Computed values

1. Sc3Al5O12 (space group Ia-3d): r2SCANh, of the electrons alone, at long wavelengths birefringence 0.000, refractive index 1.884
2. defect chalcopyrite HgAl2S4: r2SCAN, of the electrons alone, at long wavelengths birefringence 0.088, refractive index 2.293